Simulation summary

According to GGA-PBEsol, orthorhombic TiW$_2$MoSi$_8$ (space group Cmmm, orthorhombic) has a room-temperature resistivity of 18.7 micro-ohm cm. According to GGA-PBEsol, hexagonal ZrNi$_2$Hg$_3$ (space group P6/mmm, hexagonal) has a volume of 18.0 Å³/atom. According to sX-LDA, orthorhombic HfSnO$_4$ (space group Cmmm, orthorhombic) (at 2.5 GPa) has a volume of 11.5 Å³/atom. At the WC level, rhombohedral CsNa$_2$LaI$_6$ (space group R3, rhombohedral) shows a heat of formation of -1.59 eV per atom. According to GGA-PBEsol, As2Te2Se (space group P21/m) has a lowest optical-branch frequency at the BZ center (negative for an imaginary mode) of 27.04 cm⁻¹. At the vdW-DF-cx level, monoclinic AgBrCl (space group P2$_1$/m, monoclinic) shows a N(E) within ~0.2 eV of E$_F$ of 0.693 states/eV per atom. At the GGA-PBEsol level, Fr2RbK3H6 (space group No. 8) shows a volume of 25.9 Å³/atom. According to r²SCAN, tetragonal VNi$_2$Si$_2$ (space group P4/mbm, tetragonal) has a room-temperature resistivity of 40.7 micro-ohm cm.